r²SCAN+rVV10 predicts that the etch step (*O)2(*S)SiF + HCl(g) → (*O)2SiClF + *SH (HCl breaking the Si-S back bond; S in place of one of the site's O neighbours) on α-cristobalite SiO2(101) surface with 4.9 single silanols/nm² (1.63 nm² supercell) has a Si-Cl distance at the transition state (a bond that the reaction forms) of 2.72 Å, a S-H distance at the transition state (a bond that the reaction forms) of 1.38 Å, a scissile Cl–H bond length in the transition structure of 2.17 Å and a scissile Si–S bond length in the transition structure of 2.21 Å.
DLPNO-CCSD(T)/CBS//B3LYP-D4 plus ωB97M-V/SMD solvation gives Si(CH3)2(OH)–CH3 + HF2⁻(aq) (Si–C cleavage, low-k SiCOH cluster model) (3 further explicit waters, etchant at 1 mol/L, an alternative to the lowest path found, dissociative path) (remark: this method missed its lab check; rough, as a constrained structure stands in for a saddle) a free energy of activation ΔG_act (25 °C, max. rise from reactants or any prior minimum) of 189.5 kJ/mol.
ωB97M-V//PBE0-D3(BJ) predicts that the gas-phase reaction Mn(EtCp)2 → Mn(EtCp) + EtCp (remark: not checked against measurements; the functionals disagree widely; a ground state's spin is unsure) has a ΔH_diss(298 K) of the bond of 305.5 kJ/mol, a ΔG_r at 298 K and 1 bar of 234 kJ/mol, a ΔG_r at 500 K and 1 bar of 184 kJ/mol and a ΔG_r at 700 K and 1 bar of 136 kJ/mol.
HSE06 gives a vacant boron site in BN (space group No. 216) (spin-1/2 defect with charge -2 in a roughly C_3v configuration) a spin population summed over all B atoms of -0.02 electrons and a spin population summed over all N atoms of 1.02 electrons.
PBE0-D3(BJ)//ωB97X-D3(BJ) predicts that dissociative electron attachment to gas-phase C2F3Br yielding Br⁻ and C2F3 (parent molecule: bromotrifluoroethylene) (remark: not checked against measurements) has a thermochemical threshold at 0 K of 0.21 eV.
LAK on r²SCAN geometries gives a Zn atom (bonded to 4 O; 3.49 Å from the defect) at an O vacancy (charge +2; the missing O was bonded to 3 In; nearest metals In at 2.1 Å, In at 2.2 Å, In at 2.3 Å, In at 3.2 Å and In at 3.3 Å) in a-In–Ga–Zn–O with cation ratio In:Ga:Zn = 3:1:1 (remark: such values missed their lab check; a learned potential made the glass) an electric quadrupole interaction constant C_Q(⁶⁷Zn) of 25.2 MHz.
PBE0-D3(BJ) predicts that the gas-phase reaction TiCl4(NH3) → TiCl4 + NH3 (remark: not checked against measurements) has a ΔH_diss(298 K) of the bond of 66.1 kJ/mol and a ΔS(298 K, 1 bar) for the reaction of 138 J/(mol K).
harmonic transition-state theory on r²SCAN+rVV10//rev-vdW-DF2 predicts that scission of chemisorbed SiF3CH3 into adsorbed CH3 and adsorbed SiF3 on CsCl-type RuSi(110) with Ru/Si termination (remark: the same calculation in rev-vdW-DF2 missed its lab check on barriers; DFT didn't follow the whole path) has a log10 of the forward rate constant in s⁻¹ at 200 °C of -1.0, a log10 of the forward rate constant in s⁻¹ at 300 °C of 1.0, a log10 of the forward rate constant in s⁻¹ at 400 °C of 2.5, a log₁₀(k_−1/s⁻¹), reverse step, per site with θ = 1 for each reacting adsorbate, T = 300 °C of 0.6 and a base-10 logarithm of the reactive sticking coefficient at 300 °C of -11.6.